DFT results

## aqueous [Ti(OH)4(H2O)]⁻ ion, trigonal bipyramidal, doublet
B3LYP-D4/C-PCM with no outer waters results
shortest bond length from Ti to hydroxide: 1.944 Å
longest bond length from Ti to hydroxide: 1.984 Å
bond length from Ti to water: 2.277 Å

## α-quartz SiO2, Cu_{i} center, charge +2, spin 1/2, about C1 symmetry, nucleus: O with 2 Si at 1.63 to 1.66 Å, 2.44 Å from the atom with the most spin
r2SCAN on HSE06 geometries results
quadrupole coupling eQVzz/h of ¹⁷O: -4.52 MHz
net spin on the atom (in its Voronoi cell): 0.016 electrons

## the gas-phase reaction Zn(NMe2)2 + H2S → Zn(NMe2)(SH) + HNMe2
transition-state theory on r2SCAN-D4//PBE0-D3(BJ) results
remark: not checked against measurements; the reactants first form a complex; the barrier from the reactants' complex may be much higher
log10 of the rate per molecule in s⁻¹ under 100 Pa of the co-reactant (200 °C): 5.4
log10 of the rate per molecule in s⁻¹ under 100 Pa of the co-reactant (300 °C): 4.9
log10 of the rate per molecule in s⁻¹ under 100 Pa of the co-reactant (400 °C): 4.7

## clean TiN(100) with adsorbed PH3, molecular adsorption, coverage 0.86 nm⁻²
rev-vdW-DF2 results
remark: the same calculation in r2SCAN+rVV10 missed its lab check; the program warned about an electronic state
adsorption energy (negative if bound): -0.62 eV